Calculated properties

- TMS-functionalized α-cristobalite SiO₂(101) with 2.4 O-TMS and 2.4 OH per nm², C atom (in a molecule with no bond to the surface; bonded to 3 H and C; one of 2 alike) of intact adsorbed iPrOH, surface coverage 0.61 nm⁻²: PBEsol ΔSCF on r2SCAN+rVV10 geometries (remark: not checked against measurements; one of several forms of this termination) core-level C 1s binding-energy shift (relative to C bonded to 3 H and C in gaseous iPrOH, a mean over 2 such atoms) -1.00 eV
- Ge(100)-2×1 surface saturated with H–Ge–Ge–OH dimers, all oriented the same way within a row, C atom (in C6H18HfN3; bonded to 3 H and N; one of 6 alike) of the adsorbed product of the step O-H* + Hf(NMe2)4 → O-Hf(NMe2)3* + HNMe2, surface coverage 0.78 nm⁻²: PBEsol ΔSCF on r2SCAN+rVV10 geometries (remark: not checked against measurements; the product may have lower forms) core-level C 1s binding-energy shift (relative to C bonded to 3 H and N in gaseous Hf(NMe2)4, a mean over 8 such atoms) -0.68 eV
- hydroxylated monoclinic ZrO₂ (1̄11) facet with 4.5 μ-OH groups per nm², C atom (bonded to 3 F and C; one of 2 alike) of intact adsorbed hexafluoroacetylacetone (enol), surface coverage 0.75 nm⁻²: HSE06 ΔSCF on r2SCAN+rVV10 geometries (remark: not checked against measurements; at best metastable, as a reacted form is lower; a bond of the surface opens) core-level C 1s binding-energy shift (relative to C bonded to 3 F and C in gaseous Hhfac, a mean over 2 such atoms) -2.08 eV
- beta-trisilicon tetranitride, Hf_Si–C_Si pair, charge 0, atom: C with 3 N at 1.35 to 1.40 Å, part of the defect: PBEsol ΔSCF on r2SCAN geometries (remark: such values missed their lab check; less sure, as charge may have moved towards the hole) core-level C 1s binding-energy shift (relative to C on Si's site at charge 0) -0.83 eV
- bare (111)-oriented platinum surface, C atom (in CH3In; bonded to 3 H and In) of reacted InMe3 (split into CH3In (on Pt) and 2 × CH3 (on Pt)), surface coverage 0.94 nm⁻²: RPBE ΔSCF on r2SCAN+rVV10 geometries (remark: not checked against measurements; other products may be lower; a charge-transfer final state, so the main line may lie higher) core-level C 1s binding-energy shift (relative to C bonded to 3 H and In in gaseous InMe3, after adding the adsorbate-free surface's work function) -0.07 eV
- bare (0001)-oriented ruthenium surface, C atom (bonded to 3 H and C; one of 8 alike) of intact adsorbed Ti(OiPr)4, surface coverage 0.63 nm⁻²: PBEsol ΔSCF on r2SCAN+rVV10 geometries (remark: not checked against measurements) core-level C 1s binding-energy shift (relative to C bonded to 3 H and C in gaseous Ti(OiPr)4, after adding the adsorbate-free surface's work function) -0.15 eV
- model 4 of the polar SiO₂/4H-SiC interfaces, C atom (bonded to 1 H at 1.08 Å and 3 C at 1.64 to 1.65 Å; 0.9 Å from the defect's centre; 0.9 Å into the 4H-SiC from the interface at the Si face (0001) of 4H-SiC) at a regular C-C bond with added F (charge -1; 0.2 Å into the 4H-SiC from the interface at the Si face (0001) of 4H-SiC) in a stack: r2SCAN ΔSCF on HSE06 geometries (remark: atoms' shifts narrowly missed their lab check; one small model of the interface; the passivant doesn't stay bonded at the defect) core-level C 1s binding-energy shift (relative to the mean line inside the 4H-SiC without the defect) 2.17 eV
- pristine monoclinic HfO₂(1̄11), C atom (bonded to 2 F and C, and to Hf of the surface) of intact adsorbed hexafluorobutadiene, surface coverage 0.76 nm⁻²: PBEsol ΔSCF on r2SCAN+rVV10 geometries (remark: not checked against measurements; at best metastable, as a reacted form is lower) core-level C 1s binding-energy shift (relative to C bonded to 2 F and C in gaseous C4F6) -2.77 eV